When adsorbed SiH₃Cl on alpha-quartz SiO₂(0001), 9.7 geminal SiOH/nm² (molecular adsorbate, areal density 0.70 nm⁻²) is calculated with r²SCAN+rVV10, the Bader net charge on the adsorbed molecule or its fragments is 0.01 e and the VL shift upon adsorption is -0.16 eV.

When the removal of one surface atom as TiH(g) on bare TiN(100) following hydrogen adsorption, 1.4 × 10¹⁴ cm⁻² H added (0.71 nm² surface cell) is calculated with rev-vdW-DF2//r²SCAN+rVV10 (remark: not checked against measurements; an upper bound), the energy of removal at the most favourable site found, using surface ligands where any are needed is 8.37 eV.

We ran HSE06 on a Na_{Ca} center in cubic CaF₂ (minimum-energy configuration at every charge state) (remark: the supercell may bias an open shell's anisotropy; not checked against measurements) and found that its lowest eigenvalue of the elastic dipole tensor in charge state +1, with the Fermi level at the VBM (positive for lattice expansion) is 1.9 eV, its second-largest principal value of the elastic dipole tensor Pij at q = +1 with the Fermi level at the valence band edge (positive sign for expansion) is 2.1 eV and its largest principal elastic dipole component, q = +1, Fermi level referenced to and set at the VBM (positive sign for lattice dilation) is 6.3 eV.

We ran PBEsol ΔSCF on r²SCAN+rVV10 geometries on a surface Si atom (bonded to 3 Si, and to B of the adsorbate; 0.3 Å below the adsorbate-free surface's top heavy atom) beside reacted BF3 (split into BF2 (on Si) and F (on Si)) on bare Si(100) slab with p(2×2) dimer buckling (areal coverage of 0.85 per square nanometer) (remark: its lab check passed, but had no case like this; other products may be lower) and found that its BE(Si 2p3/2) relative to E_vac of the surface prior to adsorption (single-line experimental calibration) is 104.25 eV and its ΔBE(Si 2p3/2) vs. the substrate peak is -0.09 eV.

We ran r²SCAN+rVV10 + harmonic transition-state theory on rescaled r²SCAN geometries and vibrations on O migration by the interstitial mechanism in Os (P63/mmc) (in the fastest direction, along [001]) (remark: the same calculation in r2SCAN missed its lab check on diffusivities; most of the impurity would be trapped at vacancies, so a measured diffusivity would be lower; reaching this path from the most stable site may cost more) and found that its log₁₀ D (D in m²/s) at 100 °C is -27.6, its log₁₀ D (D in m²/s) at 400 °C is -18.2, its log₁₀ D (D in m²/s) at 800 °C is -13.8, its diffusion activation energy Q (from the slope of the Arrhenius plot at 400 °C) is 1.57 eV and its log10 D0 (D0 in m²/s, T = 400 °C) is -6.5.

When wurtzite GaN with Zn on 8.33% of the cation sites and Hf on 8.33% of the cation sites (stress-free, one quasi-random Ga40Zn4Hf4N48 cell, single domain) is calculated with LDA (remark: not checked against measurements), the piezoelectric tensor component e33 is 1.22 C/m², the piezoelectric tensor component e31 is -0.53 C/m², the piezoelectric tensor component e15 is -0.30 C/m² and the effective e31 of a clamped film is -0.94 C/m².

When the reaction Al(CH3)Br2* → AlBr2* + CH3* on Mo(110) is calculated with harmonic transition-state theory on RPBE//rev-vdW-DF2 (remark: a lower path, on which other bonds change too, may exist; only an estimate, as no saddle converged; a reactant or product has no intact minimum), the common logarithm of the rate constant of the back reaction in s⁻¹ per site, at 300 °C and unit coverages is -5.8.

We ran B2GP-PLYP-D3(BJ)//ωB97X-D3(BJ) on the gas-phase dissociative electron attachment e⁻ + Rh(hfac)(cod) → Rh(cod) + hfac⁻ (cod: 1,5-cyclooctadiene, hfac: hexafluoroacetylacetonato) (remark: not checked against measurements) and found that its thermochemical reaction threshold ΔE(0 K) is 0.81 eV.

When the (Al_{Ga} + Fᵢ) complex in InGaZnO₄ (P2/m) (cation-ordered phase, lowest-total-energy configuration at each defect charge) is calculated with HSE06 (remark: not checked against measurements), the defect relaxation volume for q = 0 is 6.9 Å^3.

We ran RPBE//rev-vdW-DF2 on the dissociation of adsorbed NH₃ into adsorbed NH₂ and H on the Ni/Si-terminated NiSi(111) surface and found that its reaction barrier measured from the adsorbed reactant is 0.77 eV and its saddle-point energy with respect to the gaseous reactant is 0.04 eV.

We ran PBEsol on tetragonal (P42/nmc) Hf0.5Zr0.5O2 with Sn on 6.25% of the cation sites (clamped to the polar phase's (001) plane at -2% biaxial strain, in its own lowest orientation, one quasi-random Hf15Zr15Sn2O64 cell) (remark: not checked against measurements; the tetragonal cell is distorted, and is tetragonal only on average) and found that its direction-averaged optical permittivity is 5.28.

When the reaction CCHCHC* → 2 CHC* on Ni(111) is calculated with harmonic transition-state theory on rev-vdW-DF2 (remark: this method missed its lab check on barriers), the log10(k1/s⁻¹), forward step, T = 200 °C is -0.5, the log10(k1/s⁻¹), forward step, T = 300 °C is 2.0, the log10(k1/s⁻¹), forward step, T = 400 °C is 3.8 and the common logarithm of the rate constant of the back reaction in s⁻¹ per site, at 300 °C and unit coverages is 3.2.